First-principles data

formula	symmetry	theory	400–700 nm absorption cross section per volume of a sphere in water in the small-particle limit [μm²/μm³]	700–1350 nm absorption cross section per volume of a sphere in water in the small-particle limit [μm²/μm³]
Hf3CSb	Cmcm	r²SCAN	16	5.6